First-principles data

CaKI2Br [Cmcm] by optB88-vdW (remark: doubtful: it includes the strain energy of another functional's geometry) → ΔE_mix vs. Cmcm KCaBr3 and Cmcm KCaI3 -3.214 meV/atom